Computed values

surface reaction Ru(CO)$_{2}$_ads → Ru(CO)_ads + CO_ads on Ru(0001) with a N precoverage of 3.9 × 10¹⁴ atoms/cm², surface cell area 1.02 nm² by harmonic transition-state theory on optB88-vdW//rev-vdW-DF2 (remark: the same calculation in rev-vdW-DF2 missed its lab check on clean surfaces' barriers; the barrier may be too high, as the path starts above the reactants' lowest state; the search may have missed a lower arrangement of the layer) → log10 of the rate constant of the forward reaction in s⁻¹ at 200 °C 5.7, log10 of the rate constant of the forward reaction in s⁻¹ at 300 °C 6.8, log10 of the rate constant of the forward reaction in s⁻¹ at 400 °C 7.7, log10(k$_{rev}$/s⁻¹) at 300 °C, per site at unit coverages 8.7
the aqueous half-reaction [MnF4(H2O)2]⁻ + e⁻ ⇌ [MnF4(H2O)2]²⁻ by r²SCAN-D4/SMD//B3LYP-D4 with 12 explicit outer waters (remark: the method's mean absolute error on like measurements is 0.30 V) → E°_red (vs. SHE) -0.04 V
anatase-type TiO$_{2}$–HfO$_{2}$ superlattice with (001) stacking, 3 and 1 cation planes in turn, stress-free, space group C2, the ideal anatase cell's axes a ≤ b, single domain at 0 K and fixed strain by r²SCAN+rVV10 with PBEsol's Born charges and ε∞ (remark: this method missed its lab check; functionals disagree on whether it's polar; the cell is polar, so this may be a frozen ferroelectric's response; its symmetry isn't settled) → minimum eigenvalue of the total (electronic + ionic) dielectric tensor 20.2, intermediate principal static dielectric constant 61.3, highest principal value of the static permittivity tensor 69.6
the gas-phase ion-pair formation e⁻ + AsHF2 → AsF2⁺ + H⁻ + e⁻ by CCSD(T)//ωB97X-D3(BJ) (remark: not checked against measurements) → thermochemical onset at 0 K 11.18 eV